Calculated properties

Ba3 Hf1 O9 Sc2(0001) (P-3m1, #164) (outermost layer Sc, subsurface BaO3) was studied in r²SCAN, where its work function Φ equals 1.93 eV. The (010) surface of Ca2Ir5B4 (Fmmm) (ending in Ca2Ir over 2 B) was studied in r²SCAN, where its work function Φ equals 3.90 eV. Within r²SCAN, Heusler DyPd2Sn(111) (outermost layer Dy, subsurface Pd) is found to have a work function Φ of 2.58 eV. In1 La2 Si2(110) (Pbam, #55) (outermost layer In, subsurface Si) was studied in r²SCAN, where its work function Φ equals 3.21 eV. Within r²SCAN, Gd3 O1 Zn1(111) (Pm-3m, #221) (outermost layer Gd3Zn, subsurface O) is found to have a work function Φ of 3.51 eV. C2 Si2 U3(001) (I4/mmm, #139) (outermost layer Si, subsurface U and C) was studied in r²SCAN, where its work function Φ equals 4.95 eV. Within r²SCAN, Fe1 O1 S1 Sn1(001) (P4/nmm, #129) (outermost layer Sn, subsurface S) is found to have a work function Φ of 3.72 eV. Within r²SCAN, Ga4 Ti2 Zr1(110) (I4/mmm, #139) (outermost layer ZrGa2, subsurface Ga) is found to have a work function Φ of 4.22 eV. Within r²SCAN, the (100) surface of HoPdBi (F-43m) (ending in half a plane of Pd over HoBi) is found to have a work function Φ of 3.56 eV. Within r²SCAN, Cr3 Mg1 O24 S6(10-11) (R3, #146) (outermost layer a half layer of O, subsurface 2 O) is found to have a work function Φ of 8.22 eV. B2 Fe4 Mn1 P1(101) (I4/mcm, #140) (outermost layer a half layer of P, subsurface Fe) was studied in r²SCAN, where its work function Φ equals 4.51 eV. Cu1 Ir1 Mg3 Pd1 Y3(10-10) (P-6, #174) (outermost layer Mg, subsurface Pd) was studied in r²SCAN, where its work function Φ equals 3.55 eV.